We ran HISS on the Zr(Hf)-V(O) complex in monoclinic HfO₂ in P2₁/c, #14 (at the O site with 3 Hf neighbors (average distance 2.08 Å), spin moment 0 μB in the +2 charge state and 1 μB in the +1 charge state) (remark: the host also self-traps holes; such values missed their lab check) and found that its vertical photoluminescence energy for hole capture at charge +1 is 2.89 eV and its vertical valence-band-to-defect transition energy, initial charge +2 is 5.47 eV.